Simulation summary

Q: What does transition-state theory on RPBE with r2SCAN+rVV10's prefactor give for a single Zn adatom at a close-packed step of Al(100) (remark: the same calculation in r2SCAN+rVV10 missed its lab check on barriers; the prefactor is assumed, and may be tenfold off)?
A: The interlayer mass-transport rate per path, exchange mechanism, downward, at 25 °C is 5700 s⁻¹, the interlayer mass-transport rate per path, exchange mechanism, downward, at 100 °C is 370000 s⁻¹, the interlayer mass-transport rate per path, exchange mechanism, downward, at 250 °C is 4.3e+07 s⁻¹ and the interlayer mass-transport rate per path, exchange mechanism, downward, at 400 °C is 5.9e+08 s⁻¹.

Task: estimate the transition-state theory on r2SCAN+rVV10 result for the Mn monomer at an A step (square microfacet) on Zn(0001) (remark: this method missed its lab check on barriers; the adatom is metastable, as it's lower once it enters or rearranges the surface; the prefactor is assumed, and may be tenfold off; only a scale, as the barrier is under 3 kT).
Answer: interlayer mass-transport rate per path, exchange mechanism, downward, at 100 °C 2.2e+11 s⁻¹, interlayer mass-transport rate per path, exchange mechanism, downward, at 250 °C 4.5e+11 s⁻¹ and interlayer mass-transport rate per path, exchange mechanism, downward, at 400 °C 6.7e+11 s⁻¹

Q: What does transition-state theory on RPBE with r2SCAN+rVV10's prefactor give for a single In atom adsorbed at a close-packed step of Mo(110) (remark: the same calculation in r2SCAN+rVV10 missed its lab check on barriers; the prefactor is assumed, and may be tenfold off)?
A: The interlayer mass-transport rate per path, exchange mechanism, downward, at 25 °C is 1.1e-07 s⁻¹, the interlayer mass-transport rate per path, exchange mechanism, downward, at 100 °C is 0.00080 s⁻¹, the interlayer mass-transport rate per path, exchange mechanism, downward, at 250 °C is 20 s⁻¹ and the interlayer mass-transport rate per path, exchange mechanism, downward, at 400 °C is 5600 s⁻¹.

Task: estimate the transition-state theory on PBEsol result for one Ti adatom at the triangular-microfaceted B step of the Pt(111) surface (remark: the same calculation in r2SCAN+rVV10 missed its lab check on barriers; the adatom is metastable, as it's lower once it enters or rearranges the surface; the prefactor is assumed, and may be tenfold off).
Answer: interlayer mass-transport rate per path, exchange mechanism, downward, at 25 °C 1.5e+10 s⁻¹, interlayer mass-transport rate per path, exchange mechanism, downward, at 100 °C 4.5e+10 s⁻¹ and interlayer mass-transport rate per path, exchange mechanism, downward, at 250 °C 1.6e+11 s⁻¹

Task: estimate the transition-state theory on PBEsol with r2SCAN+rVV10's prefactor result for a single Al atom adsorbed at a close-packed step of Ag(100) (remark: the same calculation in r2SCAN+rVV10 missed its lab check on barriers; the prefactor is assumed, and may be tenfold off).
Answer: interlayer mass-transport rate per path, exchange mechanism, downward, at 25 °C 1.6e+08 s⁻¹, interlayer mass-transport rate per path, exchange mechanism, downward, at 100 °C 1.3e+09 s⁻¹, interlayer mass-transport rate per path, exchange mechanism, downward, at 250 °C 1.5e+10 s⁻¹ and interlayer mass-transport rate per path, exchange mechanism, downward, at 400 °C 5.9e+10 s⁻¹

Task: estimate the transition-state theory on RPBE with r2SCAN+rVV10's prefactor result for a single Pt adatom at a B step (with a triangular microfacet) of Ir(111) (remark: the same calculation in r2SCAN+rVV10 missed its lab check on barriers; the prefactor is assumed, and may be tenfold off).
Answer: interlayer mass-transport rate per path, exchange mechanism, downward, at 25 °C 3.1e-06 s⁻¹, interlayer mass-transport rate per path, exchange mechanism, downward, at 100 °C 0.011 s⁻¹, interlayer mass-transport rate per path, exchange mechanism, downward, at 250 °C 130 s⁻¹ and interlayer mass-transport rate per path, exchange mechanism, downward, at 400 °C 23000 s⁻¹

Q: What does transition-state theory on r2SCAN+rVV10 with PBEsol's prefactor give for one Co adatom at the triangular-microfaceted B step of the Pd(111) surface (remark: this method missed its lab check on barriers; the adatom is metastable, as it's lower once it enters or rearranges the surface; the slab's magnetism may be an artefact; the prefactor is assumed, and may be tenfold off)?
A: The interlayer mass-transport rate per path, exchange mechanism, downward, at 25 °C is 4.8e+09 s⁻¹, the interlayer mass-transport rate per path, exchange mechanism, downward, at 100 °C is 1.7e+10 s⁻¹ and the interlayer mass-transport rate per path, exchange mechanism, downward, at 250 °C is 7.6e+10 s⁻¹.

Q: What does transition-state theory on RPBE with r2SCAN+rVV10's prefactor give for a single Bi atom adsorbed at a close-packed step of Cu(100) (remark: the same calculation in r2SCAN+rVV10 missed its lab check on barriers; the prefactor is assumed, and may be tenfold off)?
A: The interlayer mass-transport rate per path, exchange mechanism, downward, at 25 °C is 4000 s⁻¹, the interlayer mass-transport rate per path, exchange mechanism, downward, at 100 °C is 220000 s⁻¹, the interlayer mass-transport rate per path, exchange mechanism, downward, at 250 °C is 2.1e+07 s⁻¹ and the interlayer mass-transport rate per path, exchange mechanism, downward, at 400 °C is 2.6e+08 s⁻¹.